Simulation summary

With HSE06, we obtain for amorphous Ge25As24Se37.7Te13.3 (remark: a learned potential made the glass) a calculated bandgap without tail states of 1.80 eV.
Calculations on amorphous Ti34Nb29Ba21Zr16 oxide with r²SCAN+rVV10 (remark: a learned potential made the glass) yield a mass density ρm of 4.758 g/cm3, a Young's modulus E of 79.2 GPa, a cation coordination number (mean) of 6.31, a mean bond length ⟨d⟩ of 2.221 Å and a formation energy of -3.27 eV/atom.
With r²SCAN+rVV10, we obtain for a-Y0.7Ti0.3O1.65 (remark: a learned potential made the glass) a mass density ρm of 4.837 g/cm3, a Young's modulus E of 118 GPa, a cation coordination number (mean) of 6.22, a mean bond length ⟨d⟩ of 2.207 Å and a formation energy of -3.71 eV/atom.
With a learned potential, we obtain for a-Ge0.18As0.27Sb0.13Te0.344Se0.076 a ρ_mass of 5.262 g/cm3, a number density of 31.99 atoms/nm³ and a mean coordination number (MCN) of 2.914.
With r²SCAN with HSE06's shift, we obtain for a-In0.58Sn0.36W0.06O1.77 (remark: a learned potential made the glass) a n at 633 nm of 2.098.
Calculations on a-Zn0.27Nb0.26Ta0.25Zr0.22O1.985 with r²SCAN (remark: a learned potential made the glass) yield a static dielectric constant ε0 of 19.2.
With r²SCAN, we obtain for a-In0.11As0.17Se0.72 (remark: a learned potential made the glass) a static dielectric constant ε0 of 12.2.
With r²SCAN+rVV10, we obtain for amorphous Ge27As19Te54 (remark: a learned potential made the glass) a mass density ρm of 5.287 g/cm3, a Young's modulus E of 22.3 GPa, an average CN of 2.76, a mean bond length ⟨d⟩ of 2.626 Å and a formation energy of 0.0658 eV/atom.
With r²SCAN+rVV10, we obtain for a-Ti0.45Ta0.34Si0.11Zr0.1O2.17 (remark: a learned potential made the glass) a mass density ρm of 5.260 g/cm3, a Young's modulus E of 102 GPa, a cation coordination number (mean) of 5.48, a mean bond length ⟨d⟩ of 1.940 Å and a formation energy of -3.18 eV/atom.
Calculations on amorphous Si36As28Se36 with r²SCAN with HSE06's shift (remark: a learned potential made the glass) yield a n at 1550 nm of 2.752.
Calculations on a-Al0.82Zr0.13Ta0.05O1.615 with r²SCAN+rVV10 (remark: a learned potential made the glass) yield a mass density ρm of 3.982 g/cm3, a Young's modulus E of 161 GPa, a cation coordination number (mean) of 4.97, a mean bond length ⟨d⟩ of 1.880 Å and a formation energy of -3.27 eV/atom.
With r²SCAN with HSE06's shift, we obtain for a-Al0.72Nb0.28O1.78 (remark: a learned potential made the glass) a calculated Tauc gap of 4.46 eV and a n at 633 nm of 1.885.